DFT results

Ca4IBr7 (Cm) by r²SCAN → formation energy -2.37 eV/atom
AlGaAs2 (Cm) by DFT-LDA → formation energy -0.38 eV/atom